DFT results

r2SCAN+rVV10 gives the etch step (*Ge)Si(OH)3 + HF(g) + H2O(g) → *GeH + H2O(g) + SiF(OH)3(g) (HF breaking the last Si-Ge back bond, with H2O as the proton's relay) on hydrogen-terminated germanium (111) with one Ge-H bond per top-layer atom (1.25 nm² cell) (remark: not checked against measurements) a co-adsorption energy of both molecules before reaction (negative if bound) of -1.13 eV, a reaction energy (from the separated reactants to the separated products) of -1.15 eV, a reaction energy (from the separated reactants to the adsorbed products, before desorption) of -1.84 eV and a desorption energy of both gaseous products of 0.69 eV.
HSE06-D3(BJ)//r2SCAN+rVV10 with a ωB97M-V cluster correction predicts that the etch step (*N)2(*NH)SiF + HCl(g) + NH3(g) → (*N)2SiClF···*NH2 + NH3(g) (HCl adding across the Si-N back bond (to *NH), with NH3 as the proton's relay) on NH2/NH-terminated β-Si3N4(0001) (6.0 NH2/nm², 6.0 NH/nm²) (1.50 nm² cell) (remark: not checked against measurements; a proton is already shared or passed in the adsorbed state) has a co-adsorption energy of both molecules before reaction (negative if bound) of -1.60 eV.
RPBE//r2SCAN+rVV10 predicts that the etch step (*O)SiF3 + HF(g) + NH3(g) → *OH + NH3(g) + SiF4(g) (HF breaking the last Si-O back bond, with NH3 as the proton's relay) on α-cristobalite SiO2(101) surface with 4.9 single silanols/nm² (1.63 nm² cell) (remark: not checked against measurements; a proton is already shared or passed in the adsorbed state) has a co-adsorption energy of both molecules before reaction (negative if bound) of -0.96 eV.